Calculated properties

r2SCAN+D3(BJ) predicts that orthorhombic ZrSPo (space group Pnma, No. 62) has a polycrystalline shear modulus in the Voigt-Reuss-Hill approximation of 16.62 GPa, a Young's modulus (Voigt–Reuss–Hill average) of 41.82 GPa and a Poisson's ratio νH in the Hill approximation of 0.258.

PBEsol gives orthorhombic Sc₄BiSe₃ (space group Cmmm, No. 65) an electronic density of states near the Fermi level (within about 0.4 eV) of 0.517 states/eV per atom and a relative energy E_rel (reference: I4/mmm ordering) of -31.13 meV/atom.